Calculated properties

KIrSe₂ in P3̄m1, #164 / DFT (r2SCAN) / volume per atom: 23.2 A^3/atom
Zr2TiN2 in C2/m / DFT (r2SCAN) / enthalpy of formation: -1.64 eV/atom
Fe₆Zn (011̄8) surface in R3̄m, #166 / DFT (r2SCAN) / surface energy γ: 2.33 J m-2
ScAsS4 in P-1 / DD-r2SCANH with spin-orbit coupling / computed band gap: 2.48 eV
NaFe₂GeN (111) surface in Cmcm, #63 / DFT (r2SCAN) / surface energy γ: 1.14 J m-2
NaCl-type protactinium nitride (100) surface / DFT (r2SCAN) / surface energy γ: 1.90 J m-2
Ta3Nb2B6 in Cmmm / DFT (r2SCAN) / enthalpy of formation: -0.85 eV/atom
CaAu6Bi2 in P3m1 / DFT (r2SCAN) / G-modulus: 23 GPa / modulus of elasticity: 65 GPa